| crystal | system | functional | remark | result |
|---|---|---|---|---|
| amorphous Si3N4 with 4.3 NH2 and 4.3 NH per nm² | reaction N-H* + RuO4 → N-RuO3(OH)*, 1.16 nm² cell | rev-vdW-DF2//r2SCAN+rVV10 | r2SCAN+rVV10 missed its lab check on barriers; a lower path may exist; a spin crossing wasn't calculated; an electron probably moves on adsorption; its edge-sharing tetrahedra may be unusually reactive; its electronic state is in doubt; one patch of a glass that a learned potential made; the slab has a lower form | activation barrier (from the adsorbed state) 1.18 eV |
| clean Si(001) 2×1 | reaction Si3H8(g) → Si3H7* + H* (dissociative adsorption) at neighbouring atoms of two dimers in one row (bare Si and bare Si), cell cross-section 2.36 nm² parallel to the surface | HSE06-D3(BJ)//r2SCAN+rVV10 | r2SCAN+rVV10 missed its lab check on barriers | activation barrier (from the adsorbed state) 0.32 eV; transition-state energy (relative to the separated reactants) -0.72 eV; overall barrier (largest rise from any state to a later one) 0.32 eV |
| α-cristobalite SiO2(101) with 4.9 single silanols per nm² | reaction O-InMe2* + H → O-InMe(CH2)* + H2 (hydrogen abstraction by a radical; following O-H* + InMe3 → O-InMe2* + CH4; the grafted In is bonded to one O and one OH of the surface), 1.63 nm² cell | HSE06-D3(BJ)//r2SCAN+rVV10 | not checked against measurements | activation barrier (from the adsorbed state) 0.37 eV; transition-state energy (relative to the separated reactants) 0.39 eV; reverse barrier (from the adsorbed products) 0.39 eV; overall barrier (largest rise from any state to a later one, desorption included) 0.39 eV |
| O-precovered Ru(0001) (0.25 ML, hcp hollows, 2×2 overlayer) | reaction Ru(EtCp)2 → C14H17Ru* + H* (dissociative adsorption), cell cross-section 1.01 nm² parallel to the surface | rev-vdW-DF2//r2SCAN+rVV10 | r2SCAN+rVV10 missed its lab check on barriers | activation barrier (from the adsorbed state) 0.99 eV; transition-state energy (relative to the separated reactants) -0.26 eV; reverse barrier 0.19 eV; overall barrier (largest rise from any state to a later one) 0.99 eV |
| otherwise H-passivated Si(001)-2×1 surface with non-rebonded SB steps | reaction Cl* + H* → HCl(g) (recombinative desorption) at two neighbouring atoms of a step's edge (Ge-Cl and Ge-H), cell cross-section 4.73 nm² parallel to the surface | HSE06-D3(BJ)//r2SCAN+rVV10 with a ωB97M-V cluster correction | r2SCAN+rVV10 missed its lab check on barriers; a spin crossing wasn't calculated; a state with two lone dangling bonds may have a lower, spin-polarized form; the saddle may be that of another motion | activation barrier 2.23 eV; reverse barrier (from the adsorbed products) 0.08 eV |
| fluorinated α-Al<sub>2</sub>O<sub>3</sub>(0001) with 15.3×10¹⁴ F/cm² | ligand transfer F* + Ga(CH3)3 → CH3* + GaF(CH3)2, which hands CH3 to a top Al atom (originally bonded to 3 O and 3 F), simulation cell with a 1.37 nm² cross-section parallel to the surface | HSE06-D3(BJ)//r2SCAN+rVV10 | r2SCAN+rVV10 missed its lab check on barriers | activation barrier (from the adsorbed state) 1.76 eV; transition-state energy (relative to the separated reactants) 1.27 eV |
| otherwise H-saturated 4H-SiC(11-20) | reaction SiH2Cl2(g) → SiHCl2* + H* (dissociative adsorption; SiHCl2 goes to the C atom and H to the Si atom) at two bonded surface atoms (bare Si and bare C), cell cross-section 1.07 nm² parallel to the surface | r2SCAN+rVV10 | this method missed its lab check on barriers | activation barrier (from the adsorbed state) 0.12 eV; transition-state energy (relative to the separated reactants) -0.38 eV; reverse barrier 2.08 eV; overall barrier (largest rise from any state to a later one) 0.12 eV |